DFT results

compound, symmetry, system, functional, remark, result
Cl on O's site in amorphous In-Ga oxide (In:Ga = 1:5), -, -, HSE, "a learned potential made the glass; not checked against measurements; some of its traps are shallow in r2SCAN, and may ionise in a larger cell", site-to-site variation (standard deviation) of the +1/-1 defect level 0.34 eV
interstitial F in a stack of monoclinic HfO2(010) between TiN(001) electrodes with 3.7 more O per nm², -, "2.3 Å inside the electrode from interface 1, 9.4×10¹³ per cm²", r²SCAN, one site in one model; the defect moves or rebonds away from this site; not checked against measurements, E_f at the electrode's EF (F2 molecule reference) 1.29 eV
wurtzite AlN, P6_3mc, "Ca replacing Al adjacent to H at an interstitial site, charge 0, Cs symmetry, local vibrational mode: the 3rd highest of 3, a bend or wag of H across its bond to N", PBEsol at r2SCAN's lattice, -, harm. freq. 975 cm^-1
gas-phase ligand exchange V(N(CH3)2)4 + AlCl3 → V(N(CH3)2)3Cl + Al(N(CH3)2)Cl2, -, -, ωB97X-D3(BJ), -, distance between the newly bonded V and Cl atoms in the first product 2.23 angstrom; Mayer bond order of the first product's new vanadium–chlorine bond 0.97; charge on V in the first product from Hirshfeld population analysis 0.40 e; d(Al–N) of the new bond in the second product 1.75 angstrom; MBO of the newly formed Al–N bond in product 2 1.25; Hirshfeld charge on Al in the second product 0.55 e
"fluorinated rutile SnO2(110), with 9.3 F per nm²", -, "reaction Sn* + 4 F* + 2 PEt3(g) → Sn vacancy + SnF4(PEt3)2(g) at a top Sn atom (originally bonded to 5 O and 1 F), 1.29 nm² cell", r2SCAN+rVV10, not checked against measurements; sensitive to the slab's thickness, ΔE_rxn per atom removed (overall reaction) 2.90 eV
cubic ZnTe, -, "Sb replacing Zn, overall spin moment 1 μB when the defect charge is +2, 0 μB when it is +1", HISS, this method missed its lab check, (2+/1+) double donor level above the valence band 0.28 eV; (2+/1+) double donor level below the conduction band 2.35 eV
the gas-phase oxidative addition MoCp2 + GeH4 → MoH(GeH3)Cp2, -, -, ωB97M-V//ωB97X-D3(BJ), this method missed its lab check on activation energies; spin-contaminated, enthalpy of the singlet transition state relative to the separated reactants at 298 K 31.6 kJ mol⁻¹
Al7BN8, Cm, "Ir replacing Al, ordered alloy, 4b site with 4 N nearest neighbors at an average distance of 1.90 Å, under the growth conditions most favorable for the defect, Δμ_Ir = 0 eV and Δμ_Al = -2.23 eV relative to the elemental phases", r2SCAN with HSE06 band edges, the host itself is unstable; the chemical potentials are unsure; an unsure finite-size correction; not checked against measurements, formation energy at the VBM for charge state +4 0.39 eV; formation energy at the VBM for charge state +3 0.32 eV; formation energy at the VBM for charge state -4 19.81 eV